Simulation summary

optB88-vdW on rev-vdW-DF2 geometries predicts that an ordered monolayer of the aminosilane C6H17NSi (O-H* + R-SiMe2(NMe2) → O-SiMe2R* + HNMe2, R = ethyl) on 4H-SiC(0001), with one OH on each top Si atom (2.44 molecules per nm², 1 per cell) (remark: not checked against measurements; on the hexagonally stacked one of this polytype's two terraces) has a reaction energy per molecule relative to the uncoated surface and gas-phase molecules (negative = favorable) of -0.41 eV.

r2SCAN ΔSCF on HSE06 geometries gives a Si atom (bonded to 3 O at 1.61 to 1.65 Å and 1 Si at 2.38 Å; 1.3 Å from the defect's centre; 1.7 Å into the amorphous SiO2 from the SiO2/HfO2 interface nearest the channel's upper face) at an O vacancy (charge 0; 1.6 Å into the amorphous SiO2 from the SiO2/HfO2 interface nearest the channel's upper face) in a stack of HfO2/SiO2/Si(001) (remark: atoms' shifts narrowly missed their lab check; one small model of the interface; the frozen core made Si's shifts 12% too large in test molecules; includes this model's interface dipole) a ΔBE(Si 2p) vs. the interior mean of defect-free Si of 3.02 eV.

RPBE//rev-vdW-DF2 gives the elementary step Si2H6_ad → 2 SiH3_ad on Ru(10-15) with a Si precoverage of 5.9 × 10¹⁴ atoms/cm² (surface cell area 1.35 nm²) (remark: an adsorbate has partly split; an adsorbed state may be short-lived; it may split as it lands) an energy barrier for the surface reaction from the adsorbed initial state of 0.26 eV.

r2SCAN-D4/SMD//B3LYP-D4 with no outer waters predicts that the aqueous conversion of [Ti(C2H8O7P2)(OH)2(H2O)2]²⁺ (octahedral, singlet, ligand bound by 2 phosphoryl O, protonated at alcohol O and phosphoryl O ×4) to [Ti(C2H8O7P2)(OH)2(H2O)3]²⁺ (octahedral, singlet, ligand bound by 1 phosphoryl O, protonated at alcohol O and phosphoryl O ×4) (balanced by liquid water; ligand, in any protonation state: 1-hydroxyethane-1,1-diphosphonate) (remark: not checked against measurements) has a standard ΔG at 25 °C of 9.5 kJ mol⁻¹.

r2SCAN+rVV10 gives the etch step (*O)SiF3 + H2O(g) → *OH + SiF3(OH)(g) (H2O breaking the last Si-O back bond; once the site has reacted with 2 HF) on α-quartz SiO2(10-10) with 7.6 vicinal silanols per nm² (1.31 nm² surface cell) a Si-O distance at the transition state (a bond that the reaction forms) of 1.78 Å, a O-H distance at the transition state (a bond that the reaction forms) of 1.15 Å, an oxygen–hydrogen separation in the transition state for the bond that breaks of 1.29 Å, a silicon–oxygen separation in the transition state for the bond that breaks of 1.84 Å and a TS imag. freq. (lower limit) of 1013 cm-1.

HSE06 ΔSCF on r2SCAN+rVV10 geometries gives a C atom (in C5HF6O2; bonded to 3 F and C; C-F 1.31 to 1.47 Å, C-C 1.50 Å) of reacted hexafluoroacetylacetone (enol) (split into C5HF6O2 (on Ga and N) and H (on N)) on GaN(10-10) (clean surface) (surface coverage 1.01 nm⁻²) (remark: its lab check passed, but had no case like this; other products may be lower; less sure, as electrons probably drifted into a level that the hole pulls down) a C 1s core ionization energy (relative to the vacuum level of the surface with no adsorbate, calibrated using one experimental peak) of 297.69 eV.

r²SCAN gives an O atom (bonded to 3 Ga; 3.01 Å from the defect) at an O vacancy with one H 3.4 Å away (charge +1; as H on metal; the missing O was bonded to 2 Ga and 1 Zn; the metals nearest to the vacant site are Ga at 1.7 Å, Ga at 2.0 Å, Zn at 2.1 Å, Ga at 3.3 Å and Zn at 3.4 Å) in amorphous Ga-Zn oxide (Ga:Zn = 2:1) (remark: such values missed their lab check; a learned potential made the glass) a ¹⁷O quadrupole coupling C_Q (eQV_zz/h) of 4.32 MHz and a quadrupolar asymmetry of 0.57.

HSE06//r2SCAN+rVV10 gives diamond(111), with one H on each top C atom, after replacing 1.1 H per nm² by Cl (0.88 nm² cell) (remark: r2SCAN+rVV10 missed its lab check on level shifts) a HOMO level of the slab's upper half relative to vacuum of -4.71 eV and a local LUMO energy in the slab's upper half (vacuum level as zero) of -0.72 eV.

DD-PBE0 on HSE06 geometries predicts that the Y–Li complex (Y_Hf–Li_i) in monoclinic HfO2 (charge +1, spin 1/2, about C1 symmetry, nucleus: O with 2 Hf at 2.01 to 2.09 Å and 1 Y at 2.16 Å, 2.9 Å from the atom with the most spin) (remark: a lower, rearranged state exists) has an isotropic part of the ¹⁷O hyperfine tensor of -4.05 MHz, a ¹⁷O anisotropic hfi parameter (A∥ − a)/2 of -4.68 MHz, an oxygen-17 quadrupole coupling constant (QCC) of 1.36 MHz and an integrated spin magnetization in the atom's Voronoi volume of 0.026 electrons.

HSE06 on r2SCAN geometries predicts that an O atom (bonded to 2 In, 1 Ga and 1 Zn; 3.01 Å from the defect) at interstitial H (charge +1; as a hydroxyl; nearest metals Ga at 2.5 Å, In at 2.6 Å, In at 2.8 Å, In at 2.8 Å and In at 3.1 Å) in amorphous indium gallium zinc oxide with an atomic ratio of In:Ga:Zn = 2:3:1 (remark: such values missed their lab check; a learned potential made the glass) has a ¹⁷O quadrupole coupling C_Q (eQV_zz/h) of 3.05 MHz.

r2SCAN+rVV10 on rev-vdW-DF2 geometries predicts that an ordered monolayer of the phosphonic acid C11H25O3P (R-PO(OH)2 → RPO3H* + ½ H2, R = undecyl) on clean nickel (111) surface (grafting density 3.85 molecules/nm², 1 per simulation cell) (remark: not checked against measurements) has a reaction energy per molecule relative to the uncoated surface and gas-phase molecules (negative = favorable) of -2.65 eV and a substrate work function before coating of 5.00 eV.

r2SCAN+rVV10 gives a bilayer of GaSe-type GaInS2 (S-Ga-In-S from the bottom) in AbbA BccB stacking (registry given bottom first, anions in caps) (remark: not checked against measurements) an E_VBM relative to the top-surface vacuum level, at k = Γ + 0.21(K − Γ) of -6.666 eV, a projected weight of the highest-energy valence band state on layer 1 from the bottom of 24 %, a projected weight of the highest-energy valence band state on layer 2 from the bottom of 76 %, a CBM at Γ vs. vacuum (top surface) of -4.799 eV, a fraction of the CBM state localized on layer 1 from the bottom of 85 % and a fraction of the CBM state localized on layer 2 from the bottom of 15 %.

HSE06 on r2SCAN geometries gives a Zn atom (bonded to 3 O; 3.16 Å from the defect) at an O vacancy with one H 3.5 Å away (charge -1; as H on metal; the missing O was bonded to 3 In and 1 Zn; the metals nearest to the vacant site are Zn at 1.5 Å, Zn at 1.7 Å, Zn at 1.8 Å, Zn at 2.4 Å and Zn at 3.2 Å) in am-InGaZnO4 (remark: such values missed their lab check; a learned potential made the glass; metals trap two of the electrons, and in HSE06 such forms are almost never as stable as charge +1; includes a lasting rearrangement of the glass) a ⁶⁷Zn quadrupolar coupling constant C_Q of 51.1 MHz.

r2SCAN+rVV10 predicts that SiH(NMe2)3 adsorbed on Si0.5Ge0.5(100)-(2×1), with one Cl on each dimer atom (adsorbed as the whole molecule, 0.82 per square nanometre) (remark: not checked against measurements; the gap nearly closes, so it's sensitive to the cell and method; one random arrangement of the alloy) has a ΔE_ads (negative means binding) of -0.51 eV.

r2SCAN+rVV10 with HSE06 band edges predicts that a Te-for-Se substitution (Te_Se) in rhombohedral Bi2Se3 (Wyckoff 6c, CN = 3 (Bi), d_avg = 2.85 Å, μ_i = μ_i(elemental phase)) (remark: not checked against measurements) has a midgap formation energy of 0.29 eV and a ground-state defect charge for E_F − E_V = E_g/2 of 0.00 e.

r²SCAN gives a •N≡Si2Ga dangling bond with an added H, near the interface of Si3N4 on polar-face Al0.25Ga0.75N (1.4 Å on the a-Si3N4 side of interface 1, Al0.25Ga0.75N(0001) metal face) (remark: one site in one model; a lower structure may be missing; not checked against measurements) an E_bind(H) referenced to H interstitial 5.7 Å deep in a-Si3N4, E_F = (E_V + E_C)/2 of Al0.25Ga0.75N, positive for binding of 1.18 eV.